DFT results

[r²SCAN on HSE06 geometries] monoclinic HfO2 in No. 14, substitutional sulfur impurity at the oxygen site next to a substitutional calcium impurity at the hafnium site (SO–CaHf), charge +1, spin 1/2, on the O site with 3 Hf at a mean 2.08 Å, about C1 symmetry, nucleus: S with 1 O at 1.64 Å, 2 Hf at 2.50 to 2.60 Å and 1 Ca at 2.68 Å, part of the defect and with the most spin (remark: this charge is never the stable one; the isotropic part lacks core polarization): isotropic component of the sulfur-33 hyperfine interaction = 195 MHz, ³³S anisotropic hf interaction constant b (A_parallel = a_iso + 2b) = 49.8 MHz
[DD-PBE0 on HSE06 geometries] wurtzite AlN, substitutional sulfur impurity at the nitrogen site next to a substitutional gallium impurity at the aluminum site (SN–GaAl), charge 0, spin 1/2, about Cs symmetry, nucleus: S with 3 Al at 2.21 to 2.25 Å and 1 Ga at 2.36 Å, part of the defect, 2.36 Å from the atom with the most spin (remark: the isotropic part lacks core polarization): isotropic component of the sulfur-33 hyperfine interaction = -1.54 MHz, ³³S anisotropic hf interaction constant b (A_parallel = a_iso + 2b) = -0.14 MHz